{"formula": "Sr2Bi2O5", "sg": "Pnma", "xc": "B3LYP", "computed E_gap [eV]": 3.73}
{"formula": "Cr3Si", "sg": "Pm-3n", "xc": "revPBE+D3", "Cr spin moment [μB]": 0.00}